Simulation summary

According to r2SCAN, an In atom (neighbours O at 2.01, 2.02, 2.11 and 2.12 Å; nearest metal Ga at 3.24 Å; 2.64 Å from the defect) at interstitial H (charge +1; as a hydroxyl; nearest metals Zn at 2.4 Å, In at 2.6 Å, In at 2.9 Å, In at 3.1 Å and Ga at 3.2 Å) in InGaZnO₄ (amorphous, low density, 5.24 g/cm³) (remark: such values missed their lab check, which had only other elements; a learned potential made the glass; the sign means little, as η is near 1) has a quadrupole coupling constant C_Q of ¹¹⁵In of 255 MHz and an EFG tensor asymmetry of 0.96.